DFT results

1. Ag5Sn in R32, Cu substituting for Ag (next to 10 Ag and 2 Sn), 1 in 20: r²SCAN substitutional energy 0.4 eV
2. AuCu2Ag4In2 in Cm: DFT-LDA formation energy per atom 0.0 eV/atom
3. beta-MoGe2, Ag_Ge, 1 in 18: HSE substitutional energy 2.5 eV
4. V6Mo in C2/m, #12: HSE (remark: doubtful: it includes the strain energy of another functional's geometry) formation energy per atom -0.1 eV/atom
5. La7RuPt4 in Cm, #8, neutral Pt_La (site 6 of 7), 36-atom cell, from the pure elements: r²SCAN energy of formation 1.3 eV
6. cubic antiperovskite Ca3GeO in Pm-3m, W substituting for Ca, 1 in 24: mBEEF (remark: doubtful: the moment doesn't fit the electron count, so bands are partly filled on this k-mesh) calculated HOMO-LUMO gap 0.000 eV
7. AgCuZn2 in I-4m2, #119, (100) slab, 5.6 Å film: DFT-LDA E_vac − E_F 4.7 eV
8. YHfP2 in R-3m, #166, (11-20) slab, 3.8 Å film: DFT-LDA E_vac − E_F 3.7 eV
9. TiTa4Mo5 in P4/mmm, (110) surface, 4.5 Å film: EAM (force field) surface energy 2.0 J/m²
10. Ba2MoW5Se6 in Pm, #6: PET-MAD-S 1.6 (machine-learned potential) VRH shear modulus G 29.62 GPa, VRH-averaged elastic modulus E 75.05 GPa, Γ-point frequency of the computational cell's topmost phonon branch 254.8 cm^-1, ΔE_mix vs. P63/m BaMo3Se3 and P63/m BaW3Se3 -1.432 meV per atom, Poisson's ratio (Hill) 0.267, polycrystalline longitudinal sound velocity 3.186 km/s
11. TiNbMoCo in F-43m, #216: GGA-PBEsol electronic density of states near the Fermi level (within about 0.4 eV) 0.702 states/eV per atom
12. NaO3Cl in P213, #198, (001) slab, 9.9 Å film: HISS CBM depth below vacuum 0.6 eV